{"compound": "monoclinic AsTe2", "space_group": "C2/m, monoclinic", "method": "r²SCAN+rVV10", "density [g/cm^3]": 6.21, "formation energy ΔEcp relative to the most competing phases [meV atom⁻¹]": 58, "atomization energy per atom [eV per atom]": 2.64, "N(EF) [per eV per atom]": 0.37}